{"formula": "lanthanum iron carbide LaFe₂C₂", "sg": "No. 70", "case": "(010) face, 6.4 Å thick film", "xc": "r²SCAN", "γ_surf [J/m^2]": 1.50}
{"formula": "BeHgS2", "sg": "Pmn21", "case": "(100) surface, 3.7 Å film", "xc": "HSE", "γ_surf [J/m^2]": 0.19}